Simulation summary

[hybrid DFT (HSE06)] diamond cubic Si (Fd-3m), Sn_{Si}-N_{i} associate, net spin moment: 0 μB for charge +1, 1 μB for charge 0 (remark: such barriers missed their lab check, and real ones can be far lower): activation barrier for capture of an electron at charge +1, Marcus model = 0.36 eV, classical hole capture barrier at charge 0 from the configuration coordinate diagram = 0.78 eV, Marcus barrier for valence-band hole capture by the 0 charge state = 0.57 eV
[DD-r2SCAN] anatase TiO2 (I41/amd), Mg on Ti's site, net spin 1 μB at charge +1 and 0 μB at charge 0 (remark: the same atoms are lower as another defect; from an extrapolated curve; such barriers missed their lab check, and real ones can be far lower): activation barrier for capture of an electron at charge +1, Marcus model = 0.40 eV
[DFT (r2SCAN)] 4H-SiC, C_{i}-O_{i} associate, net spin moment: 1 μB for charge +1, 0 μB for charge 0 (remark: other motions may carry the capture; such barriers missed their lab check, and real ones can be far lower): activation barrier for capture of an electron at charge +1, Marcus model = 0.02 eV
[DFT (r2SCAN)] monoclinic Ga2O3, point defect P_{O}, 3-fold Ga-coordinated O site, mean distance 1.91 Å, total magnetic moment 0 μB for q = +3 and 1 μB for q = +2, metastable configuration for q = +3 (remark: it has rearranged away from the named sites; one charge is never the lowest (negative U); from an extrapolated curve; such barriers missed their lab check, and real ones can be far lower): activation barrier for capture of an electron at charge +3, Marcus model = 0.09 eV
[hybrid DFT (HSE06)] α-Al2O3 (R-3c), Au on Al's site, net spin 1 μB at charge +1 and 2 μB at charge 0 (remark: such barriers missed their lab check, and real ones can be far lower): Marcus barrier for valence-band hole capture by the 0 charge state = 0.21 eV
[HISS] β-Si3N4 (P63/m), O on N's site next to a vacancy of N, on the N site with 3 Si neighbours at a mean 1.73 Å and the N site with 3 Si neighbours at a mean 1.74 Å, net spin 0 μB at charge +2 and 1 μB at charge +1, in a metastable form at charge +2 (remark: one charge is never the lowest (negative U); the pair isn't bound at some charges; such barriers missed their lab check, and real ones can be far lower): activation barrier for capture of an electron at charge +2, Marcus model = 0.90 eV, classical hole capture barrier at charge +1 from the configuration coordinate diagram = 0.20 eV, Marcus barrier for valence-band hole capture by the +1 charge state = 0.04 eV
[hybrid DFT (HSE06)] A-type La2O3, point defect Co_{La}, net spin moment: 4 μB for charge 0, 3 μB for charge -1 (remark: the host also self-traps holes; such barriers missed their lab check, and real ones can be far lower): Marcus barrier for valence-band hole capture by the -1 charge state = 0.13 eV
[HISS] ZrHfO4 (Pc), point defect N_{i}, net spin moment: 0 μB for charge -1, 1 μB for charge -2 (remark: one charge is never the lowest (negative U); the host also self-traps holes; from an extrapolated curve; such barriers missed their lab check, and real ones can be far lower): Marcus barrier for valence-band hole capture by the -2 charge state = 0.18 eV